copper manganese telluride (Cu4MnTe4) (I-42m) by r2SCAN+U -> theoretical density 6.41 g/cm3, energy relative to competing phases 39 meV atom⁻¹, Fermi-level density of states 0.45 per eV per atom
chalcopyrite MgSnAs2 (I-42d) by rev-vdW-DF2 -> formation energy per atom -0.32 eV atom⁻¹